DFT results

When Y3GaCu4O8 (space group No. 12) is calculated with SOGGA11 (remark: doubtful: it includes the strain energy of another functional's geometry), the mixing enthalpy with respect to P63/mmc YCuO2 and P63/mmc GaCuO2 is 66.68 meV per atom.